At the derived from AMSET without the carriers' screening of phonons (r2SCAN's bands fitted to HSE06's, with spin-orbit coupling), and from the phonons' Boltzmann equation (r2SCAN) level, RuBiTe (#14) shows a ZT_max (n-type, T = 600 K, κph scaled from 300 K) of 0.312.

At the r2SCAN+rVV10 level, the (0001) facet of iron indium sulfide (FeIn2S4) (#164) shows a surface energy σ of 0.13 J/m².

At the r2SCAN+rVV10 level, Al2Zn2S5 (#4) shows a B0 of 50 GPa.

According to r2SCAN, the (013) facet of IrTiHf (#74) has a surface energy σ of 2.51 J/m².

According to PBEsol, Sc4S3 (#65) has an electrical resistivity of a square nanowire 8 nm wide at 300 K of 46.7 μΩ cm.

According to Boltzmann equation in the hybrid HSE06, with B's mass set to 32, WYB4 (#55) (temperature: 300, mass of: B, mass: 32.0) has a coherence fraction κC/κL at 300 K (HSE06 phonon BTE, one element's mass changed) of 0.89 %, a relative contribution of four-phonon processes to the scattering of heat-carrying modes at 300 K, from the HSE06 Boltzmann transport equation with the atomic mass of one element modified of 1.0 %, a median mean free path for heat conduction at 300 K from the phonon Boltzmann equation with HSE06 and a modified mass for one element of 123.2 nm, a κL along a at 300 K (HSE06 BTE, one element's mass changed) of 23.42 W/(m K), a lattice thermal conductivity along the b axis at 300 K from the Boltzmann transport equation in HSE06 with the atomic mass of one element changed of 20.34 W/(m K) and a c-axis κL at 300 K (HSE06, phonon BTE, one element's mass modified) of 28.08 W/(m K).

At the r2SCAN level, the (201) facet of W2TiSi6 (#21) shows a surface energy σ of 1.93 J/m².

At the r2SCAN level, the (100) facet of VMg2N3 (#36) shows an IP of 4.36 eV.

According to r2SCAN, rhodium(III) oxide(II) has a G-modulus of 124 GPa and an E of 320 GPa.

According to r2SCAN, the (-111) facet of PtNi7Si8 (#2) (nonmagnetic calculation) has a surface energy σ of 1.67 J/m².

According to r2SCAN+U, GaMnBiO5 (#55) has a MFP above which phonons contribute half of κL at 300 K from the Boltzmann transport equation with r²SCAN+U of 40.4 nm and a r2SCAN+U BTE 4ph share of heat-carrying phonon scattering at T = 300 K of 8.4 %.

At the Meep, on r2SCAN+rVV10 with the gap of HSE06 level, Sr3As4 (#43) shows a wire-grid polarisation extinction ratio for 365 nm light of 20.1 dB and a wire-grid transmission for the passed polarisation at 365 nm of 69 %.